DFT results

r2SCAN run on monoclinic (P21/c) HfO2 with Sr on 3.12% of the cation sites and compensating vacancies on 1.56% of the O sites, clamped to the polar phase's (111) plane at +3% biaxial strain, in its own lowest orientation, one quasi-random Hf31SrO63 cell (remark: not checked against measurements) finished: energy relative to the polar Pca21 film = -47.4 meV per formula unit
LDA run on antipolar orthorhombic (Pbca) HfO2 with Ba on 3.12% of the cation sites and compensating vacancies on 1.56% of the O sites, clamped to the polar phase's (001) plane at +2% biaxial strain, in its own lowest orientation, one quasi-random Hf31BaO63 cell (remark: not checked against measurements) finished: energy relative to the polar Pca21 film = -33.9 meV per formula unit
PBEsol run on P21/c monoclinic phase of ZrO2 with Ti dopants occupying 6.25% of cation sites, -2% biaxial strain relative to the polar phase's (111) plane, lowest-energy orientation for this phase, one Zr30Ti2O64 SQS cell (remark: not checked against measurements; the monoclinic phase is strongly distorted) finished: energy relative to the polar Pca21 film = -12.3 meV per formula unit
PBEsol run on Ba-doped polar orthorhombic ZrO2 (Pca2₁) with Ba on 3.12% of cation sites and charge-compensating vacancies on 1.56% of O sites, -2% biaxial strain relative to the polar phase's (001) plane, lowest-energy orientation for this phase, one Zr31BaO63 SQS cell (remark: not checked against measurements) finished: energy relative to the polar Pca21 film = -21.9 meV per formula unit
r2SCAN run on Pca2₁ ZrO2 with 6.25% Si on the cation sites, -2% biaxial strain relative to the polar phase's (001) plane, lowest-energy orientation for this phase, one Zr30Si2O64 SQS cell (remark: not checked against measurements) finished: energy relative to the polar Pca21 film = -1.6 meV per formula unit
PBEsol run on antipolar o-HfO2 (Pbca) with 3.12% Ca cation substitution compensated by 1.56% vacancies on the O sublattice, +3% biaxial strain relative to the polar phase's (111) plane, lowest-energy orientation for this phase, one Hf31CaO63 SQS cell (remark: not checked against measurements) finished: energy relative to the polar Pca21 film = 0.4 meV per formula unit
r2SCAN run on P21/c Hf0.5Zr0.5O2 with 6.25% of the cations replaced by Y, charge-balanced by O vacancies at 1.56% site concentration, +1% biaxial strain relative to the polar phase's (111) plane, lowest-energy orientation for this phase, one Hf15Zr15Y2O63 SQS cell (remark: not checked against measurements; the monoclinic phase is strongly distorted) finished: energy relative to the polar Pca21 film = 37.8 meV per formula unit
HSE06 on r2SCAN+rVV10 geometries run on HfO2 in the monoclinic P21/c structure with 1.56% O-site vacancies, uncompensated, sharing the in-plane lattice of the polar phase's (111) film at +2% biaxial strain, in the orientation where its own energy is lowest, Hf32O63 computational cell (remark: not checked against measurements) finished: energy relative to the polar Pca21 film = 0.1 meV per formula unit